Calculated properties

Cu2ZrTeSeS (C2/m) was studied in HSE06 + spin-orbit coupling, where its 300 K intrinsic carrier concentration equals 2.3e+13 cm⁻³. hexagonal ordered W0.875Mo0.125Se2 (P-6m2) was studied in HSE06 + spin-orbit coupling, where its 600 K intrinsic carrier concentration equals 1.5e+14 cm⁻³. Within HSE06 + spin-orbit coupling, rhombohedral HfNI (hafnium nitride iodide) (R-3m) is found to have a 600 K intrinsic carrier concentration of 2.9e+14 cm⁻³. Ca3LaP2N (Immm) was studied in HSE06 + spin-orbit coupling, where its 900 K intrinsic carrier concentration equals 9.5e+15 cm⁻³. LaAgTiO4 (P4/nmm) was studied in r2SCAN + spin-orbit coupling, where its 900 K intrinsic carrier concentration equals 1.9e+15 cm⁻³. tetragonal Y2Cu2O2SeS (P4mm) was studied in r2SCAN + spin-orbit coupling, where its 900 K intrinsic carrier concentration equals 1.1e+15 cm⁻³. Mg2HgZn2Se5 (I-4m2) was studied in HSE06 + spin-orbit coupling, where its 900 K intrinsic carrier concentration equals 3.7e+14 cm⁻³. tetragonal BaAuTeF (P4/nmm) was studied in HSE06 + spin-orbit coupling, where its 600 K intrinsic carrier concentration equals 1.3e+14 cm⁻³. orthorhombic SrYAgTe2S (Cmcm) was studied in HSE06 + spin-orbit coupling, where its 600 K intrinsic carrier concentration equals 5e+13 cm⁻³. orthorhombic stannous tungstate was studied in HSE06 + spin-orbit coupling, where its 900 K intrinsic carrier concentration equals 1.6e+15 cm⁻³. Within HSE06 + spin-orbit coupling, TlBa2SbO6 (Fm-3m) is found to have a 600 K intrinsic carrier concentration of 1.6e+15 cm⁻³. orthorhombic BiInS3 (Pnma) was studied in HSE06 + spin-orbit coupling, where its 900 K intrinsic carrier concentration equals 2.3e+15 cm⁻³. Within HSE06 + spin-orbit coupling, monoclinic LaSe2 (lanthanum diselenide) (P2_1/c) is found to have a 300 K intrinsic carrier concentration of 5.1e+13 cm⁻³. orthorhombic SrYAgSe3 (Cmcm) was studied in HSE06 + spin-orbit coupling, where its 900 K intrinsic carrier concentration equals 1.7e+14 cm⁻³. trigonal Ba2SrTe3 (P-3m1) was studied in HSE06 + spin-orbit coupling, where its 900 K intrinsic carrier concentration equals 2.7e+14 cm⁻³. Within HSE06 + spin-orbit coupling, orthorhombic SrLaAgTe2S (Cmcm) is found to have a 600 K intrinsic carrier concentration of 6.9e+13 cm⁻³. orthorhombic ZnSnP14 (Pnma) was studied in r2SCAN + spin-orbit coupling (remark: The undoped crystal's own electrons and holes change the coefficient by 10 μV/K or more up to 10¹⁸ per cm³ at 900 K, and the second set's often at heavier doping and lower temperature too. Those values hang on the gap, and on giving electrons and holes the same relaxation time. r2SCAN usually makes a gap too narrow. In the DFT code and without spin-orbit coupling, HSE06 gives these bands a gap of 1.88 eV), where its 600 K intrinsic carrier concentration equals 3.1e+14 cm⁻³. Sr3TeS2 (P-3m1) was studied in HSE06 + spin-orbit coupling, where its 900 K intrinsic carrier concentration equals 2.1e+14 cm⁻³. monoclinic Bi3SbSe6 (P2_1/m) was studied in r2SCAN + spin-orbit coupling (remark: The undoped crystal's own electrons and holes change the coefficient by 10 μV/K or more up to 10¹⁸ per cm³ at 600 K and up to 10¹⁹ at 900 K, and the second set's often at heavier doping and lower temperature too. Those values, of which some even have their sign reversed, hang on the gap, and on giving electrons and holes the same relaxation time. r2SCAN usually makes a gap too narrow. HSE06 gives these bands a gap of 0.86 eV), where its 300 K intrinsic carrier concentration equals 9.9e+13 cm⁻³. Within r2SCAN + spin-orbit coupling, triclinic Ca4TiN4 (P-1) is found to have a 900 K intrinsic carrier concentration of 1.2e+15 cm⁻³. Within r2SCAN + spin-orbit coupling, triclinic P2S7 (P-1) is found to have a 900 K intrinsic carrier concentration of 1.3e+15 cm⁻³. Within HSE06, antiperovskite Sm3TlC is found to have a 300 K intrinsic carrier concentration of 5.8e+19 cm⁻³. Within HSE06 + spin-orbit coupling, orthorhombic K2PtTe2 (Immm) is found to have a 600 K intrinsic carrier concentration of 2.3e+14 cm⁻³. Within r2SCAN + spin-orbit coupling, orthorhombic silicon diphosphide (Pbam) is found to have a 600 K intrinsic carrier concentration of 1.7e+14 cm⁻³.